Crystal, Theory, Remark, Result
bilayer with WSSe on top of MoS2, r2SCAN+rVV10, -, binding energy 17.9 meV/Å²; spacing 3.50 Å; interface dipole -0.0769 eV
ScSi3/amorphous ZrO2 interface, r²SCAN, a learned potential made the glass; this method failed a lab check: effective work function on HfO₂, effective work function 3.82 eV